First-principles data

When hafnium zirconate [P-4m2, #115] (+1.5% biaxial strain in the (001) plane, other dimensions held) is calculated with HSE06@PBE, the calculated smallest direct gap is 6.166 eV.
When CuGaSeTe [I212121] is calculated with LDA, the lattice constant a is 5.716 Å, the lattice constant b is 5.727 Å, the lattice constant c is 11.39 Å, the density is 6.055 g/cm³, the mean distance to the nearest neighbour is 2.424 Å and the shortest distance from Se to its first shell of neighbours is 2.373 Å.
We ran PBEsol on a sheet of As and found that its ionization potential is 4.00 eV.
We ran GLLB-SC on tetragonal thallium indium telluride [I4/mcm, #140] and found that its hole mass (harmonic mean over directions) is 0.477 m_e.
When PrPtSn [P-62m, #189] is calculated with PBE, the volume is 23.3 Å³ per atom.
We ran PBE+D3 on Al4P2AsSb [Cm, #8] (+1.5% uniaxial strain along [010]) and found that its mean electron mass is 0.35 electron masses.
We ran PW91 on GaAl2Sb2As [Imm2, #44] (+0.5% biaxial strain in the (001) plane) and found that its volume is 28.0 Å³ per atom.
We ran PBE on ScAl3O6 [Pm, #6] and found that its hole mass (harmonic mean over directions) is 2.373 m_e.
When a two-dimensional (2D) nanosheet of W2S3Se (+1.5% uniaxial strain along a shortest lattice vector, other dimensions held) is calculated with PBE0@PBE, the calculated smallest direct gap is 3.006 eV.
When Ga2PAs [P3m1, #156] (at 4.5 GPa) is calculated with CHGNet 0.3.0 (machine-learned potential) (remark: without LO-TO splitting), the top optical phonon is 282 cm⁻¹.
When BaSnHf2O6 [Pmm2, #25] is calculated with RPBE, the mean electron mass is 0.90 electron masses.
When chalcopyrite copper indium selenide (-2% uniaxial strain along [001]) is calculated with PBE, the mean transverse strain is 0.791 %.
We ran PBE on Fe2Co5Pt3 [P3m1] and found that its calculated band gap is 0.00 eV.
When MoIr [R-3m, #166] is calculated with PBEsol, the elastic Debye temperature is 442.7 K.
We ran SevenNet-0 (machine-learned potential) on Au2HgSiTe4 [I-42m, #121] and found that its energy of formation is -0.14 eV per atom.
We ran SevenNet-l3i5 (machine-learned potential) on Hf2Zr2C3N [R-3m, #166] (-2.4% biaxial strain in the (0001) plane) and found that its energy relative to the unstrained cell is 22.29 meV/atom and its mean in-plane stress, positive in tension is -12.09 GPa.